Simulation summary

When O1 Pb2 Sc4 (I4/mmm) is calculated with DFT (PBEsol), the volume is 20.2 Å³/atom.

When Pna21 ZnCl2(010) on Cmcm InI(001), fit 2 is calculated with r²SCAN+rVV10 with HSE06 band edges, the valence offset (film less substrate) is -2.98 eV and the conduction offset (film less substrate) is 1.17 eV.

We ran r²SCAN+rVV10 with HSE06 band edges on the cubic CrN(100)/TiO2(100) (P4_2/mnm) interface and found that its valence offset (film less substrate) is 2.00 eV and its conduction offset (film less substrate) is 0.246 eV.

When amorphous ZrO2 covered by Pt3Be is calculated with r²SCAN with HSE06 band edges (remark: a learned potential made the glass; doubtful), the hole barrier is 2.95 eV.

We ran r²SCAN+rVV10 on stannite Cu2CdSnTe4(101) with a tetragonal SnO2(110) overlayer and found that its work of separation is 1.09 J/m², its shortest distance across is 2.00 Å and its interface dipole is 1.06 eV.

When P42/mnm Ti2N(110) on Fm-3m VN(100) is calculated with r²SCAN+rVV10, the work of separation is 3.93 J/m², the shortest distance across is 1.92 Å and the contact potential is -0.351 eV.

We ran r²SCAN+rVV10 on fcc Al(111) with a hexagonal MnBi(10-10) overlayer and found that its work of separation is 1.04 J/m², its shortest distance across is 2.69 Å and its contact potential is 0.248 eV.

We ran r²SCAN+rVV10 with HSE06 band edges on a WTe2/PtSe2 heterobilayer (remark: this method failed a lab check: barrier for holes) and found that its hole barrier from the lower sheet into the upper is -0.996 eV.

When a CdI2/MgPSe3 heterobilayer is calculated with HSE06 with r²SCAN's spin-orbit shift, the calculated lower sheet's gap is 3.04 eV and the calculated upper sheet's gap is 3.12 eV.

We ran r²SCAN+rVV10 on Im-3m Nb(110) on R-3m PtCoO2(01-12) and found that its work of separation is 4.01 J/m², its shortest distance across is 1.99 Å and its contact potential is -0.398 eV.

When a film of Cr(110) on B2O3(01−11) is calculated with r²SCAN+rVV10, the spacing is 1.71 Å.

We ran DFT (r2SCAN) on Lu2Ni5B4 (C2/m) and found that its density is 9.10 g/cm³, its energy above competing phases is 41 meV/atom, its cohesive energy is 5.68 eV/atom and its states at Fermi level is 0.41 per eV per atom.

We ran a dielectric-dependent hybrid + SOC on the BaSnO3–Ba0.5Sr0.5ZrO3 heterointerface, pseudomorphic on SrZr0.5Sn0.5O3(001) (remark: this method failed a lab check: barrier for electrons) and found that its electron barrier from the first layer into the second is 2.40 eV.

We ran r²SCAN+rVV10 on a film of Cu(111) on Mg-terminated KMgF3(001) and found that its spacing is 2.69 Å.

We ran r²SCAN+rVV10 on a film of Pb(111) on BaO(001) (remark: this method failed a lab check: a work of adhesion's change between two substrates) and found that its work of separation is 0.560 J/m², its work of adhesion (at most twice the metal's surface energy) is 0.563 J/m² and its contact angle is 77.9 degrees.

We ran r²SCAN+rVV10 on bcc Nb(110) with a hexagonal CrSb(10-10) overlayer and found that its work of separation is 2.68 J/m², its shortest distance across is 2.74 Å and its contact potential is 0.349 eV.

When fcc Cu(100) with a cubic LaRh2(100) overlayer, coincidence cell 3 is calculated with r²SCAN+rVV10, the work of separation is 2.94 J/m², the shortest distance across is 2.48 Å and the contact potential is -0.588 eV.

When triclinic Ca2V2O7(001) with a fcc Au(111) overlayer is calculated with r²SCAN+rVV10, the shortest distance across is 2.31 Å and the interface dipole is 0.785 eV.

When orthorhombic MgB4(101) with a rhombohedral TlBiTe2(10-14) overlayer is calculated with r²SCAN+rVV10, the work of separation is 1.74 J/m², the shortest distance across is 2.29 Å and the interface dipole is 0.752 eV.

When the fluorite CaF2(111)/rhombohedral Ba3As2O8(0001) interface is calculated with r²SCAN+rVV10 with HSE06 band edges, the valence offset (film less substrate) is -3.76 eV and the conduction offset (film less substrate) is -0.538 eV.

We ran r²SCAN+rVV10 on cubic LaPd3(100) with a hexagonal PtSn(10-10) overlayer and found that its work of separation is 2.83 J/m², its shortest distance across is 2.64 Å and its contact potential is -0.368 eV.

When an InOBr/HfS2 heterobilayer is calculated with r²SCAN+rVV10 with HSE06 band edges, the electron barrier from the lower sheet into the upper is 0.574 eV.

When monoclinic Bi2In4S9(001) with a cubic LaAlO3(110) overlayer, coincidence cell 2 is calculated with r²SCAN+rVV10, the work of separation is 1.29 J/m², the shortest distance across is 2.15 Å and the interface dipole is -1.15 eV.

We ran r²SCAN+rVV10 on R-3m AgScO2(0001) on F-43m BN(110) and found that its work of separation is 1.08 J/m², its shortest distance across is 2.09 Å and its interface dipole is -0.794 eV.